Computed values

DFT-HSE06 predicts that trigonal B9Mg2N9Na4Se16Sn6 [P3m1, #156] has a calculated E_g (direct) of 1.08 eV.